Computed values

When Cs2SnF6 (Fm-3m) is calculated with DFT (r2SCAN), the volume is 21 Å³ per atom.

When tetragonal SrAg6As2 (No. 123) is calculated with DFT (PBEsol), the density of states within about 0.2 eV of the Fermi level is 0.345 states/eV per atom, the shear modulus (Hill average) is 26.73 GPa, the Young's modulus (Hill average) is 72.22 GPa, the elastic constant C11 is 111.2 GPa, the elastic constant C12 is 49.70 GPa and the elastic constant C13 is 72.87 GPa.

We ran hybrid DFT (HSE06) on orthorhombic Y3Cu4Ge4 (No. 71) (+3% [001] uniaxial strain) and found that its volume is 18 Å³ per atom.

We ran DFT (r2SCAN) on LaIrCoO6 (P312) (at 8 GPa) and found that its net moment is 0.3 μB per atom.

When monoclinic MoRu2 (No. 12) (+2% [100] uniaxial strain) is calculated with DFT (PBEsol), the density of states within about 0.2 eV of the Fermi level is 0.837 states/eV per atom, the energy relative to the unstrained cell is 7.127 meV/atom and the uniaxial stress, positive in tension is 8.058 GPa.

We ran r2SCAN+D3(BJ) on Li2Bi2ZrO4Se2 (I4/mmm) and found that its density is 7.344 g/cm³, its mean distance to the nearest neighbour is 2.347 Å, its lattice constant a is 3.791 Å, its lattice constant c is 23.44 Å and its mean distance from the Li site to its 8 nearest neighbours is 2.578 Å.

We ran rVV10 on monoclinic Zr4Se2TeS5 (No. 8) and found that its shear modulus (Hill average) is 21.14 GPa, its Young's modulus (Hill average) is 52.48 GPa and its Poisson's ratio (Hill average) is 0.241.

We ran DFT (PBEsol) on alpha-Mg2P2O7 and found that its static permittivity is 7. In the lab, Mg2P2O7 (P21/c) shows a static permittivity of 6.1 (α, ceramic, microwave frequency).

When Sc3SnC2 (P63/mmc) is calculated with rMS-RPBEl, the energy of formation is -0.6 eV per atom.

We ran DFT (r2SCAN) on rhombohedral Sn2Pb9Si5 (No. 160) (remark: doubtful) and found that its density of states within about 0.4 eV of the Fermi level is 0.452 states/eV per atom.

We ran DFT (r2SCAN) on hexagonal La2PdAs2 (No. 194) (under an applied pressure of 0.5 GPa) and found that its lattice constant a is 4.392 Å, its lattice constant c is 15.11 Å, its density is 7.026 g/cm³, its mean distance to the nearest neighbour is 2.874 Å, its shortest distance from Pd to its first shell of neighbours is 2.536 Å and its longest distance from Pd to its first shell of neighbours is 2.536 Å.

We ran DFT (PBEsol) on orthorhombic CuInSbO4 (No. 74) and found that its energy of formation is -1.0 eV per atom.